DFT results

1. Cu$_2$O$_8$Ti$_3$ (C2/m, #12): TASK magnetic moment per atom 0.2 μ_B/atom